Crystal & System & Method & Remark & Result \\
\hline
a-In-Zn-O (cation ratio In:Zn = 1:3) & O atom (bonded to 1 In and 3 Zn at 1.94 to 2.18 Å), defect-free, quenched sample 1 & r²SCAN & such values missed their lab check; a learned potential made the glass & quadrupole coupling C_Q of ¹⁷O 3.29 MHz; field-gradient asymmetry η 0.38 \\
a-In-Ga-O (cation ratio In:Ga = 1:2) & O atom (bonded to 2 In and 1 Ga; 2.82 Å from the defect) at an O vacancy (charge 0; the missing O was bonded to 1 In and 2 Ga; nearest metals Ga at 1.4 Å, Ga at 2.0 Å, In at 2.1 Å, Ga at 3.4 Å and Ga at 3.4 Å) & LAK on r2SCAN geometries & such values missed their lab check; a learned potential made the glass & quadrupole coupling C_Q of ¹⁷O 3.80 MHz \\